Simulation summary

Compound  Case  Method  Remark  Energy relative to the polar orthorhombic Pca2_1 phase [meV per formula unit]
Sr+Nb co-substituted HfO$_{2}$ with the tetragonal P42/nmc structure (cation-site fractions: 3.12% Sr, 6.25% Nb)  stress-free, one quasi-random Hf29Nb2SrO64 cell  PBEsol  the same calculation in r2SCAN+rVV10 missed its lab check; the tetragonal cell is distorted, and is tetragonal only on average  41.4
monoclinic (P21/c) ZrO2 with Ca on 6.25% of the cation sites and Mo on 6.25% of the cation sites  stress-free, one quasi-random Zr28Ca2Mo2O64 cell  r2SCAN  not checked against measurements  -35.3
aluminum- and hydrogen-doped Hf$_{0.5}$Zr$_{0.5}$O$_{2}$ in the nonpolar Pbcn o-phase (6.25% of cation sites and 3.12% of anion sites, respectively)  stress-free, one quasi-random Hf15Zr15Al2O62H2 cell  r²SCAN+rVV10  not checked against measurements  75.3
Ca/Nb co-substituted ZrO$_{2}$ (monoclinic, P21/c) with cation fractions of 6.25% and 12.5%, respectively  stress-free, one quasi-random Zr26Nb4Ca2O64 cell  r2SCAN  not checked against measurements  -61.1
antipolar o-Hf$_{0.25}$Zr$_{0.75}$O$_{2}$ (Pbca) with 6.25% Y cation substitution compensated by 1.56% vacancies on the O sublattice  stress-free, one quasi-random Zr23Hf7Y2O63 cell  PBEsol  not checked against measurements  -8.6
monoclinic (P21/c) Hf0.5Zr0.5O2 with Sc on 3.12% of the cation sites and H on 1.56% of the anion sites  stress-free, one quasi-random Zr16Hf15ScO63H cell  r²SCAN+rVV10  not checked against measurements  -40.7
ZrO$_{2}$ + 6.25 at.% Sc + 3.12 at.% W (cation basis), orthorhombic Pbca, antipolar  stress-free, one quasi-random Zr29Sc2WO64 cell  r²SCAN+rVV10  not checked against measurements  -12.0
tetragonal (P42/nmc) HfO2 with Al on 12.5% of the cation sites and Mo on 6.25% of the cation sites  stress-free, one quasi-random Hf26Al4Mo2O64 cell  LDA  the same calculation in r2SCAN+rVV10 missed its lab check; the tetragonal cell is distorted, and is tetragonal only on average  -37.7
La/P co-substituted Hf$_{0.5}$Zr$_{0.5}$O$_{2}$ (monoclinic, P21/c) with cation fractions of 3.12% and 3.12%, respectively  stress-free, one quasi-random Hf15Zr15LaPO64 cell  HSE06 on r²SCAN+rVV10 geometries  not checked against measurements  -44.6
scandium and chlorine co-doped monoclinic ZrO$_{2}$ (P21/c) with cation-site and anion-site dopant fractions of 3.12% and 1.56% respectively  stress-free, one quasi-random Zr31ScO63Cl cell  LDA  not checked against measurements  -39.6
Sr/W co-substituted ZrO$_{2}$ (monoclinic, P21/c) with cation fractions of 3.12% and 3.12%, respectively  stress-free, one quasi-random Zr30SrWO64 cell  LDA  not checked against measurements  -31.7
Al,Gd-codoped t-HfO$_{2}$ (P42/nmc) with 6.25% Al and 6.25% Gd on the cation sublattice and 3.12% of O sites vacant for charge compensation  stress-free, one quasi-random Hf28Al2Gd2O62 cell  r2SCAN  the same calculation in r2SCAN+rVV10 missed its lab check; the polar phase is strongly distorted; the tetragonal cell is distorted, and is tetragonal only on average  -42.5
vacancy-compensated P42/nmc HfO$_{2}$ with 12.5 cation% Y and 3.12% of the O sites empty (dopants filling adjacent cation layers in sequence, layer normal along c of the polar phase)  stress-free, Hf28Y4O62 cell  LDA  the same calculation in r2SCAN+rVV10 missed its lab check; a more distorted form of the stress-free polar phase is lower; the tetragonal cell is distorted, and is tetragonal only on average  -36.1
antipolar orthorhombic (Pbca) ZrO2 with N on 3.12% of the anion sites and F on 3.12% of the anion sites  stress-free, Zr32O60N2F2 cell  PBEsol  not checked against measurements  -12.4
monoclinic (P21/c) ZrO2 with Zn on 6.25% of the cation sites and W on 6.25% of the cation sites  stress-free, one quasi-random Zr28Zn2W2O64 cell  LDA  not checked against measurements  -34.2